DFT results

compound, space group, system, functional, shortest C-Ru distance [Å]
Ru, P63/mmc, "Mo-C pair (Mo on Ru's site and interstitial C), 96-site supercell, 3.60 Å apart, sharing 2 host neighbours, C beside 6 Ru", r2SCAN, 2.00